Computed values

[DFT-r2SCAN] A15 V₃Au, Fe at the vanadium position, 1/24 substitution (remark: doubtful): substitution energy = -0.2 eV
[DFT-PBEsol] Ga₂AlAs₃ (C222₁, orthorhombic), Zn at the Ga position (site 1 of 2), 1/8 substitution (remark: doubtful: it relaxed to a cell whose proportions differ from the given one's by over 8%): substitution energy = 0.8 eV
[MACE-MPA-0 (machine-learned potential)] CoNi3Al4 (P4/mmm), Fe substituting for Co, 1 in 8: substitution energy = 0.3 eV
[PBEsol+D3(BJ)] chalcopyrite AGSe (I4̄2d, tetragonal), Au at the Ga position, 1/8 substitution (remark: doubtful: it includes the strain energy of another functional's geometry): substitution energy = 3.0 eV
[DFT-HSE06] RuCoGaGe (F-43m), Si substituting for Ga, 1 in 8: substitution energy = 0.1 eV
[DFT-r2SCAN] silver(I) nitrate (AgNO₃) (R3̄c, rhombohedral), Cd at the Ag position, 1/6 substitution: substitution energy = -0.6 eV
[DFT (LDA)] 2H-niobium diselenide, Hf at the Nb position, 1/8 substitution (remark: doubtful: it includes the strain energy of another functional's geometry): substitution energy = -0.4 eV
[DFT-PBEsol] α-quartz silicon dioxide, Be at the Si position, 1/9 substitution: substitution energy = 6.3 eV